## gas-phase dissociative ionization e⁻ + Ir(MeCp)(C2H4)2 → Ir(MeCp)(C2H4)⁺ + C2H4 + 2 e⁻
B2GP-PLYP-D3(BJ)//ωB97X-D3(BJ) results
remark: not checked against measurements
thermochemical threshold energy at 0 K: 8.94 eV

## the gas-phase ion-pair formation e⁻ + CF3OO → CF3O⁻ + O⁺ + e⁻, parent molecule: trifluoromethylperoxyl radical
CCSD(T)//ωB97X-D3(BJ) results
remark: not checked against measurements
thermochemical threshold energy at 0 K: 11.55 eV

## gas-phase dissociative ionization e⁻ + MoO2Et → Mo(O)Et⁺ (rearranged) + O + 2 e⁻
CCSD(T)//ωB97X-D3(BJ) results
remark: not checked against measurements; some of this molecule's thresholds have a large triples correction; a ground state's spin is unsure
thermochemical threshold energy at 0 K: 14.05 eV

## gas-phase dissociative ionization e⁻ + ZrCl3(NMe2) → ZrCl2(NMe2) + Cl⁺ + 2 e⁻
B2GP-PLYP-D3(BJ)//ωB97X-D3(BJ) results
remark: not checked against measurements
thermochemical threshold energy at 0 K: 17.94 eV

## the gas-phase ion-pair formation e⁻ + B(allyl)Me2 → BMe2⁺ + allyl⁻ + e⁻
ωB97M-V//ωB97X-D3(BJ) results
remark: not checked against measurements
thermochemical threshold energy at 0 K: 9.17 eV

## electron-induced heterolytic cleavage IrO$_2$H$_2$ → Ir(O)H$_2$⁺ + O⁻ in the gas phase
CCSD(T)//ωB97X-D3(BJ) results
remark: not checked against measurements; some of this molecule's thresholds have a large triples correction
thermochemical threshold energy at 0 K: 12.60 eV

## gas-phase dissociative electron attachment e⁻ + SbCl2(SMe) → SbCl2⁻ + SMe
PBE0-D3(BJ)//ωB97X-D3(BJ) results
remark: not checked against measurements; a ground state's spin is unsure
thermochemical threshold energy at 0 K: 0.72 eV

## the gas-phase dissociative ionization e⁻ + TaCl4 → TaCl3⁺ + Cl + 2 e⁻
CCSD(T)//ωB97X-D3(BJ) results
remark: not checked against measurements
thermochemical threshold energy at 0 K: 11.85 eV

## gas-phase ion-pair formation e⁻ + ScCl2(OiPr) → ScCl2⁻ + OiPr⁺ (rearranged) + e⁻
r2SCAN-D4//ωB97X-D3(BJ) results
remark: not checked against measurements
thermochemical threshold energy at 0 K: 9.32 eV

## the gas-phase dissociative electron attachment e⁻ + CoH(chd) → Co(chd)⁻ + H, chd: 1,3-cyclohexadiene
PBE0-D3(BJ)//ωB97X-D3(BJ) results
remark: not checked against measurements; a ground state's spin is unsure
thermochemical threshold energy at 0 K: 2.50 eV

## gas-phase ion-pair formation e⁻ + BMeF2 → BMeF⁺ + F⁻ + e⁻
r2SCAN-D4//ωB97X-D3(BJ) results
remark: not checked against measurements
thermochemical threshold energy at 0 K: 10.98 eV

## dissociative electron attachment to gas-phase RhOF yielding RhF⁻ + O
r2SCAN-D4//ωB97X-D3(BJ) results
remark: not checked against measurements; a ground state's spin is unsure; an electronic state is unsure
thermochemical threshold energy at 0 K: 3.10 eV

## dissociative electron capture by gaseous C$_2$F$_5$Br to form the CF$_2$Br⁻ anion and neutral CF$_3$, parent molecule: bromopentafluoroethane
r2SCAN-D4//ωB97X-D3(BJ) results
remark: not checked against measurements
thermochemical threshold energy at 0 K: 1.44 eV

## the gas-phase dissociative electron attachment e⁻ + GaPhCl2 → GaCl2⁻ + Ph
r2SCAN-D4//ωB97X-D3(BJ) results
remark: not checked against measurements
thermochemical threshold energy at 0 K: 0.46 eV

## gas-phase dissociative ionization e⁻ + GaMe(OSiMe3) → Ga(OSiMe3) + CH3⁺ + 2 e⁻
ωB97M-V//ωB97X-D3(BJ) results
remark: not checked against measurements
thermochemical threshold energy at 0 K: 10.48 eV

## gas-phase dissociative electron attachment e⁻ + Ru(allyl)2(cod) → Ru(allyl)2⁻ + cod, cod: 1,5-cyclooctadiene
ωB97M-V//ωB97X-D3(BJ) results
remark: not checked against measurements
thermochemical threshold energy at 0 K: 1.21 eV

## dissociative electron attachment to gas-phase PdH$_2$ yielding PdH⁻ + H
PBE0-D3(BJ)//ωB97X-D3(BJ) results
remark: not checked against measurements; a species has a lower, rearranged form
thermochemical threshold energy at 0 K: -0.01 eV

## process GaCl$_2$(OCH$_2$CF$_3$)(g) + e⁻ → GaCl(OCH$_2$CF$_3$)(g) + Cl⁺(g) + 2e⁻
ωB97M-V//ωB97X-D3(BJ) results
remark: not checked against measurements
thermochemical threshold energy at 0 K: 17.20 eV

## electron-induced heterolytic cleavage WHCl$_5$ → WHCl$_4$⁺ + Cl⁻ in the gas phase
ωB97M-V//ωB97X-D3(BJ) results
remark: not checked against measurements
thermochemical threshold energy at 0 K: 6.78 eV

## gas-phase dissociative ionization e⁻ + Rh(MeCp)(C4H6) → Rh(MeCp)⁺ + 1,3-C4H6 + 2 e⁻, ligand: butadiene
PBE0-D3(BJ)//ωB97X-D3(BJ) results
remark: not checked against measurements
thermochemical threshold energy at 0 K: 9.61 eV

## gas-phase ion-pair formation e⁻ + B(vinyl)3 → B(vinyl)2⁺ + C2H3⁻ + e⁻
CCSD(T)//ωB97X-D3(BJ) results
remark: not checked against measurements
thermochemical threshold energy at 0 K: 10.28 eV

## gas-phase dissociative ionization e⁻ + Ir(MeCp)(C2H4)2 → Ir(MeCp)(C2H4) + C2H4⁺ + 2 e⁻
PBE0-D3(BJ)//ωB97X-D3(BJ) results
remark: not checked against measurements
thermochemical threshold energy at 0 K: 12.38 eV

## dissociative electron attachment to gas-phase SnO$_2$ yielding SnO⁻ + O
r2SCAN-D4//ωB97X-D3(BJ) results
remark: not checked against measurements
thermochemical threshold energy at 0 K: 1.84 eV

## gas-phase dissociative attachment (e + W(OH) → OH + W⁻)
CCSD(T)//ωB97X-D3(BJ) results
remark: not checked against measurements; includes a large, rough spin-orbit shift; a ground state's spin is unsure
thermochemical threshold energy at 0 K: 3.38 eV